DFT results

## Ga4SnSb2Se (I-4)
r²SCAN+rVV10 results
theoretical density: 5.43 g/cm3
energy relative to competing phases: 58 meV/atom
atomization energy per atom: 3.20 eV per atom